{"compound": "Cd at the Σ5 (210)[001] symmetric tilt grain boundary in fcc Al", "system": "most stable site, one solute atom per 0.89 nm²", "method": "r²SCAN", "smallest Cd-Al spacing around the Cd solute [Å]": 2.97, "Cd solute Voronoi volume [Å3]": 20.3}